DFT results

Compound; Space group; Theory; Remark; Elastic Debye temperature θD [K]
tetragonal Al₄MnRh₂; P4/mmm; r²SCAN; -; 438.3
orthorhombic IrNi₄RuSi₆; Pmm2; r²SCAN; -; 521.7
orthorhombic AlB₄CrMn₂; Pmmm; r²SCAN; -; 943.4
Sr2MgAl3; Cm; r²SCAN; -; 341.6
monoclinic SSb₂Se₂; Cc; r²SCAN; doubtful: it relaxed to a cell whose proportions differ from the given one's by over 8%; 119.7
monoclinic NbRe₄Ta₂; C2/m; r²SCAN; -; 379.4
orthorhombic MgPt₂; Pnma; GGA-PBEsol; -; 305.3
rhombohedral Lu₂SeSn; R-3m; r²SCAN; -; 226.7
rhombohedral Lu₂STe; R-3m; r²SCAN; -; 238.5
monoclinic CuNi₃Ru₄; P2/m; HSE; -; 471.6
trigonal Ag₂ClI; P3m1; GGA-PBEsol; -; 99.28
tetragonal GaPdPtZn; P4mm; GGA-PBEsol; -; 283.9
InGaAl3Sb5; Cm; PET-OMat-S+D3(BJ) (machine-learned potential); -; 245.4
MgCdHg2Te4; I-42m; r²SCAN; -; 152.2
monoclinic AlAsGaSb; P2/m; PET-OMAD-S (machine-learned potential); -; 265.6
rhombohedral CdCr₂O₆Ti; R3; GGA-PBEsol; -; 564.2